Calculated properties

Within r²SCAN, Mo$_{3}$NRh$_{2}$ (space group P4$_{1}$32, No. 213) is found to have an electrons per atom (filled shells, Mo 4d) of 4.9, a band centre from the Fermi level (filled shells, Mo 4d) of -2.95 eV, an electrons per atom (filled shells, Rh 4d) of 8.1, a band centre from the Fermi level (filled shells, Rh 4d) of -3.15 eV, an electrons per atom (filled shells, N 2p) of 4.0 and a band centre from the Fermi level (filled shells, N 2p) of -6.16 eV.
Within r²SCAN+U, BaCoO$_{6}$Rh (space group P1, No. 1) is found to have an electrons per atom (filled shells, Ba 5p) of 5.9, a band centre from the valence band top (filled shells, Ba 5p) of -10.58 eV, an electrons per atom (filled shells, Co 3d) of 6.9, a band centre from the valence band top (filled shells, Co 3d) of -3.46 eV, an electrons per atom (filled shells, Rh 4d) of 6.5 and a band centre from the valence band top (filled shells, Rh 4d) of -4.45 eV.
Within r²SCAN, Y2GaSi (space group P21/m) is found to have an electrons per atom (filled shells, Y 4d) of 2.0, a band centre from the Fermi level (filled shells, Y 4d) of -1.82 eV, an electrons per atom (filled shells, Ga 4s) of 1.1, a band centre from the Fermi level (filled shells, Ga 4s) of -6.48 eV, an electrons per atom (filled shells, Ga 4p) of 2.4 and a band centre from the Fermi level (filled shells, Ga 4p) of -2.26 eV.
AcLa$_{2}$Rb$_{3}$Se$_{6}$ (space group C2/m, No. 12) was studied in r²SCAN+rVV10, where its electrons per atom (filled shells, Ac 5f) equals 0.5, its band centre from the valence band top (filled shells, Ac 5f) equals -1.91 eV, its electrons per atom (filled shells, Se 4p) equals 4.9 and its band centre from the valence band top (filled shells, Se 4p) equals -0.96 eV.
Within r²SCAN, N$_{6}$Na$_{3}$NpU$_{2}$ (space group C2/m, No. 12) is found to have an electrons per atom (filled shells, Np 5f) of 3.8, a band centre from the Fermi level (filled shells, Np 5f) of -1.45 eV, an electrons per atom (filled shells, N 2p) of 3.8 and a band centre from the Fermi level (filled shells, N 2p) of -3.08 eV.
Within r²SCAN+rVV10, AgAt$_{2}$Li (space group P3m1, No. 156) is found to have an electrons per atom (filled shells, Ag 4d) of 9.9, a band centre from the valence band top (filled shells, Ag 4d) of -3.06 eV, an electrons per atom (filled shells, At 6p) of 5.5 and a band centre from the valence band top (filled shells, At 6p) of -2.06 eV.
Within r²SCAN+U, BF$_{5}$Ni (space group C2/c, No. 15) is found to have an electrons per atom (filled shells, Ni 3d) of 8.1, a band centre from the valence band top (filled shells, Ni 3d) of -2.05 eV, an electrons per atom (filled shells, B 2p) of 0.8, a band centre from the valence band top (filled shells, B 2p) of -6.73 eV, an electrons per atom (filled shells, F 2p) of 5.6 and a band centre from the valence band top (filled shells, F 2p) of -4.01 eV.
Hf$_{2}$Ir$_{5}$Sn (space group Pbam, No. 55) was studied in r²SCAN, where its electrons per atom (filled shells, Sn 5p) equals 2.8 and its band centre from the Fermi level (filled shells, Sn 5p) equals -4.61 eV.
Cu$_{2}$Y$_{3}$Zn$_{7}$ (space group R$\bar{3}$m, No. 166) was studied in r²SCAN, where its electrons per atom (filled shells, Y 4d) equals 2.6, its band centre from the Fermi level (filled shells, Y 4d) equals -1.95 eV, its electrons per atom (filled shells, Cu 3d) equals 9.8, its band centre from the Fermi level (filled shells, Cu 3d) equals -3.13 eV, its electrons per atom (filled shells, Zn 3d) equals 10 and its band centre from the Fermi level (filled shells, Zn 3d) equals -7.39 eV.
HfTaW (space group Imma, No. 74) was studied in r²SCAN, where its electrons per atom (filled shells, Hf 5d) equals 2.9, its band centre from the Fermi level (filled shells, Hf 5d) equals -1.25 eV, its electrons per atom (filled shells, Ta 5d) equals 4.1, its band centre from the Fermi level (filled shells, Ta 5d) equals -1.67 eV, its electrons per atom (filled shells, W 5d) equals 5.0 and its band centre from the Fermi level (filled shells, W 5d) equals -1.81 eV.
Within r²SCAN+rVV10, RbK3Tl4Cl8 (space group R-3m) is found to have an electrons per atom (filled shells, Tl 6p) of 0.7, an electrons per atom (filled shells, Cl 3p) of 5.6 and a band centre from the valence band top (filled shells, Cl 3p) of -1.59 eV.
Within r²SCAN+rVV10, C4H9NO3 (space group P212121) is found to have an electrons per atom (filled shells, C 2p) of 2.5, a band centre from the valence band top (filled shells, C 2p) of -4.68 eV, an electrons per atom (filled shells, H 1s) of 0.6, a band centre from the valence band top (filled shells, H 1s) of -5.25 eV, an electrons per atom (filled shells, O 2p) of 4.7 and a band centre from the valence band top (filled shells, O 2p) of -2.68 eV.
Within r²SCAN, AsGaV$_{6}$ (space group Pm$\bar{3}$, No. 200) is found to have an electrons per atom (filled shells, V 3d) of 4.0, a band centre from the Fermi level (filled shells, V 3d) of -1.47 eV, an electrons per atom (filled shells, Ga 4s) of 1.2, a band centre from the Fermi level (filled shells, Ga 4s) of -7.36 eV, an electrons per atom (filled shells, Ga 4p) of 2.8 and a band centre from the Fermi level (filled shells, Ga 4p) of -2.75 eV.
Within r²SCAN+rVV10, SbScTe (space group Pnma, No. 62) is found to have an electrons per atom (filled shells, Sc 3d) of 1.9, a band centre from the valence band top (filled shells, Sc 3d) of -2.48 eV, an electrons per atom (filled shells, Sb 5s) of 1.7, a band centre from the valence band top (filled shells, Sb 5s) of -9.60 eV, an electrons per atom (filled shells, Sb 5p) of 3.4 and a band centre from the valence band top (filled shells, Sb 5p) of -3.49 eV.
AcGaHfO$_{5}$ (space group C2/c, No. 15) was studied in r²SCAN, where its electrons per atom (filled shells, Ac 5f) equals 0.4, its band centre from the valence band top (filled shells, Ac 5f) equals -1.72 eV, its electrons per atom (filled shells, Hf 5d) equals 1.7, its band centre from the valence band top (filled shells, Hf 5d) equals -2.61 eV, its electrons per atom (filled shells, O 2p) equals 4.9 and its band centre from the valence band top (filled shells, O 2p) equals -1.69 eV.
Within r²SCAN, As$_{4}$MoV (space group Cm, No. 8) is found to have an electrons per atom (filled shells, V 3d) of 4.0, a band centre from the Fermi level (filled shells, V 3d) of -2.12 eV, an electrons per atom (filled shells, Mo 4d) of 5.4, a band centre from the Fermi level (filled shells, Mo 4d) of -3.15 eV, an electrons per atom (filled shells, As 4s) of 1.6 and a band centre from the Fermi level (filled shells, As 4s) of -11.53 eV.
Within r²SCAN, B$_{2}$CCa (space group P4$_{2}$/mbc, No. 135) is found to have an electrons per atom (filled shells, B 2p) of 2.6, a band centre from the Fermi level (filled shells, B 2p) of -4.24 eV, an electrons per atom (filled shells, C 2p) of 3.5 and a band centre from the Fermi level (filled shells, C 2p) of -4.45 eV.
Cu$_{4}$Si (space group Imma, No. 74) was studied in r²SCAN, where its electrons per atom (filled shells, Cu 3d) equals 9.8, its band centre from the Fermi level (filled shells, Cu 3d) equals -3.49 eV, its electrons per atom (filled shells, Si 3p) equals 3.5 and its band centre from the Fermi level (filled shells, Si 3p) equals -4.44 eV.
Y2Fe3Si5 (space group Ibam) was studied in r²SCAN, where its electrons per atom (filled shells, Y 4d) equals 2.4, its band centre from the Fermi level (filled shells, Y 4d) equals -3.09 eV, its electrons per atom (filled shells, Fe 3d) equals 7.0, its band centre from the Fermi level (filled shells, Fe 3d) equals -2.14 eV, its electrons per atom (filled shells, Si 3p) equals 2.9 and its band centre from the Fermi level (filled shells, Si 3p) equals -3.91 eV.
Ba1 Ni1 O8 S2 (space group C2/m) was studied in r²SCAN+U, where its electrons per atom (filled shells, O 2p) equals 5.0 and its band centre from the valence band top (filled shells, O 2p) equals -3.11 eV.
Within r²SCAN, AsLa$_{3}$O$_{7}$ (space group Cmcm, No. 63) is found to have an electrons per atom (filled shells, As 4p) of 1.2, a band centre from the valence band top (filled shells, As 4p) of -4.64 eV, an electrons per atom (filled shells, O 2p) of 4.8 and a band centre from the valence band top (filled shells, O 2p) of -1.78 eV.
Within r²SCAN+U, La$_{2}$NiO$_{6}$Rh (space group P2$_{1}$/c, No. 14) is found to have an electrons per atom (filled shells, Rh 4d) of 7.0, a band centre from the valence band top (filled shells, Rh 4d) of -3.22 eV, an electrons per atom (filled shells, O 2p) of 4.9 and a band centre from the valence band top (filled shells, O 2p) of -3.13 eV.
Within r²SCAN, AgAuIn$_{3}$PtY$_{3}$ (space group P$\bar{6}$, No. 174) is found to have an electrons per atom (filled shells, Au 5d) of 9.5, a band centre from the Fermi level (filled shells, Au 5d) of -5.03 eV, an electrons per atom (filled shells, In 5s) of 1.2, a band centre from the Fermi level (filled shells, In 5s) of -5.96 eV, an electrons per atom (filled shells, In 5p) of 2.4 and a band centre from the Fermi level (filled shells, In 5p) of -2.59 eV.
GaPt$_{4}$Zn$_{7}$ (space group P$\bar{1}$, No. 2) was studied in r²SCAN, where its electrons per atom (filled shells, Ga 4p) equals 2.9 and its band centre from the Fermi level (filled shells, Ga 4p) equals -4.22 eV.